Computed values

[PW6B95-D3(BJ)//ωB97X-D3(BJ)] reactant adduct in the vapor-phase ligand-exchange step AlCl₃ + SiH(CH₃)₃ → AlHCl₂ + SiCl(CH₃)₃, S = 0 (remark: not checked against measurements): ΔH(298 K) relative to separated reactants = -62.9 kJ mol⁻¹
[r²SCAN-D4//ωB97X-D3(BJ)] the reactant complex of the gas-phase ligand exchange MoCl5 + AlH(CH3)2 → MoHCl4 + Al(CH3)2Cl, doublet (remark: not checked against measurements): ΔH(298 K) relative to separated reactants = -49.1 kJ mol⁻¹
[PW6B95-D3(BJ)//ωB97X-D3(BJ)] product complex of the gas-phase protolysis CoCp(CO)2 + HCOOH → Co(HCOO)(CO)2 + CpH, S = 0 (remark: not checked against measurements): ΔH(298 K) relative to separated reactants = 61.3 kJ mol⁻¹
[ωB97M-V//ωB97X-D3(BJ)] reactant complex of the gas-phase protolysis Rh(CH2CHCHCH2)Cp + HCOOH → Rh(CH2CHCHCH2)(HCOO) + CpH, S = 0 (remark: not checked against measurements): ΔH(298 K) relative to separated reactants = -34.8 kJ mol⁻¹
[PW6B95-D3(BJ)//ωB97X-D3(BJ)] reactant complex of the gas-phase protolysis MoO2Br2 + CH3CH(CH3)OH → MoO2(CH3CH(CH3)O)Br + HBr, S = 0 (remark: not checked against measurements): ΔH(298 K) relative to separated reactants = -47.3 kJ mol⁻¹
[PW6B95-D3(BJ)//ωB97X-D3(BJ)] reactant complex of the gas-phase abstraction Ru(CH3)Cp(CO)2 + H → Ru(CH2)Cp(CO)2 + H2, spin doublet (remark: not checked against measurements): ΔH(298 K) relative to separated reactants = -0.5 kJ mol⁻¹
[PBE0-D3(BJ)//ωB97X-D3(BJ)] the product complex of the gas-phase abstraction WCl5 + SiH3 → WCl4 + SiH3Cl, triplet (remark: not checked against measurements; strong spin-orbit coupling is left out): ΔH(298 K) relative to separated reactants = -214.2 kJ mol⁻¹
[PBE0-D3(BJ)//ωB97X-D3(BJ)] reactant complex of the gas-phase reaction HfCp2Cl2 + HOSiH2OSiH2OH → Hf(OSiH2OSiH2OH)CpCl2 + CpH, singlet; path: direct proton transfer from the second OH; second reactant: a molecular model of a pair of neighbouring silanols; surface modeled: silica (remark: not checked against measurements): ΔH(298 K) relative to separated reactants = -49.3 kJ mol⁻¹
[PBE0-D3(BJ)//ωB97X-D3(BJ)] reactant adduct in the vapor-phase ligand-exchange step MoOCl₃ + SiH₂I₂ → MoOCl₂I + SiH₂ClI, spin doublet (remark: not checked against measurements): ΔH(298 K) relative to separated reactants = -37.8 kJ mol⁻¹
[r²SCAN-D4//ωB97X-D3(BJ)] product complex for H₂O + SiF(OSiH₃)₃ → HF + Si(OH)(OSiH₃)₃ in the gas phase, singlet; second reactant: a molecular model of a fluoride; surface modeled: silica (remark: not checked against measurements): ΔH(298 K) relative to separated reactants = 6.9 kJ mol⁻¹
[ωB97M-V//ωB97X-D3(BJ)] reactant complex of the gas-phase oxidative addition Ir(EtCp) + HI → IrH(EtCp)I, triplet electronic state (remark: not checked against measurements; strong spin-orbit coupling is left out): ΔH(298 K) relative to separated reactants = -119.7 kJ mol⁻¹
[PBE0-D3(BJ)//ωB97X-D3(BJ)] reactant complex of the gas-phase abstraction Ru(EtCp)2 + CH3 → Ru(cyclo[C(CHCH3)CHCHCHCH])(EtCp) + CH4, spin doublet (remark: not checked against measurements): ΔH(298 K) relative to separated reactants = -5.7 kJ mol⁻¹